First-principles data

* TiGe3O8 [#47], substitutional Sb on the Ge site (SbGe) (site 2 of 3), substitution level 1/9: r2SCAN+rVV10 substitution energy 1.9 eV
* Lu2ZrTiO7 [#74]: optB88-vdW mean electron mass 0.80 m_e
* Sr2Pd4Sn3As [#115], neutral vacancy on the Sn sublattice (VSn) (5-fold site), 30-atom cell, μ_i = μ_i(pure element): PET-OMat-S (machine-learned potential) defect formation energy 1.9 eV
* Cs2BrClF2 [#107], neutral Cl antisite on the Br site (ClBr), 30-atom cell, μ_i = μ_i(pure element): HSE06 (remark: doubtful: it includes the strain energy of another functional's geometry) defect formation energy 0.1 eV
* CuBiSeTe [#166], two-dimensional (2D) nanosheet, number of layers: 1: rev-vdW-DF2 energy of formation -0.1 eV/atom
* Li2YO6I [#148], (11-20) face, film 10.3 angstroms in thickness: SG4 ionization energy 6.4 eV
* LaY4Al2 [#166], (10-11) face, film 13.5 angstroms in thickness: HSE06 work function 3.1 eV
* SrPdTe [P-6m2], neutral Sr vacancy (site 1 of 2), 36-atom cell, from the pure elements: HSE06 (remark: doubtful: it includes the strain energy of another functional's geometry) defect formation energy 3.6 eV
* HfFe5 [#216]: r2SCAN volume 13 Å³/atom
* NiRh3Al8 [#221]: mBEEF energy of formation -0.7 eV/atom
* Sr3Zn6Al3Si2Ge [C2]: PBEsol volume 19 Å³/atom
* Cd2ZnS3 [#31]: PET-OMat-S (machine-learned potential) energy of formation -0.7 eV/atom
* ZrTaN3 [#62], (100) face, film 11.4 angstroms in thickness: LDA calculated smallest direct gap 0.339 eV
* ZnMoF6 [#148]: HSE12s net moment 0.2 μB/atom
* In2PAs [#187]: PBEsol+D3(BJ) (remark: doubtful: it includes the strain energy of another functional's geometry) energy of formation 0.0 eV/atom
* Ru3Rh3Co [R3m]: MACE-MPA-0 (machine-learned potential) lowest optical phonon at the zone centre (negative if imaginary) 68.57 cm⁻¹
* Ag2ZnGeTe4 [#82], substitutional Bi on the Te site (BiTe), substitution level 1/16: HSE06 calculated widest gap near the Fermi level 0.435 eV, calculated gap between filled and empty levels 0.000 eV
* Y2CuTe [#63], (100) face, film 8.1 angstroms in thickness: PET-OMat-S (machine-learned potential) surface energy 0.8 J/m2
* NbRu2Al [#225], substitutional W on the Nb site (WNb), substitution level 1/8: r2SCAN substitution energy 1.3 eV
* Mn2Rh6B [Fm-3m], (111) surface, 13.4 Å film: r2SCAN+rVV10 net moment 1.1 μB/atom
* MgY2Cu2 [#127]: LDA (remark: doubtful) density of states within about 0.2 eV of the Fermi level 0.967 states/eV per atom
* HgZn3STe3 [#38]: r2SCAN volume 28 Å³/atom
* TiZn6 [#166], (0001) face, film 13.8 angstroms in thickness: BEEF-vdW work function 4.1 eV
* MoSiC2 [#115], neutral vacancy on the C sublattice (VC), 32-atom supercell: r2SCAN mean outward shift of the defect site's first shell of neighbours -0.182 Å, largest shift of a host atom 0.356 Å
* TaV4Si [#65]: r2SCAN mean distance from Ta to its 8 nearest neighbours 2.633 Å
* Fe3Si4 [#12]: PBEsol lowest optical phonon at the zone centre (negative if imaginary) 110.3 cm⁻¹
* HfCoSi [#62], (001) face, film 7.0 angstroms in thickness: HISS (remark: doubtful: it includes the strain energy of another functional's geometry) surface energy 3.1 J/m2
* Fe4Ni3 [#160], (11-20) face, film 4.9 angstroms in thickness: r2SCAN mean distance to the nearest neighbour 2.396 Å, distance between the film's outermost nuclei 3.925 Å, shortest distance between two atoms 2.350 Å
* Hf3IrAu2Al3 [#189]: HISS calculated band gap 0.0 eV
* Pb8S7Se [#65], neutral Se antisite on the S site (SeS) (site 3 of 3), 32-atom supercell: PBEsol mean outward shift of the defect site's first shell of neighbours 0.048 Å, largest shift of a host atom 0.064 Å
* Hf4Zr2C3O2 [#5]: HSE06 energy of formation -1.6 eV/atom
* KLaGeSe4 [#4], neutral Ge antisite on the Se site (GeSe) (site 1 of 4), 28-atom cell, μ_i = μ_i(pure element): PBEsol defect formation energy 3.0 eV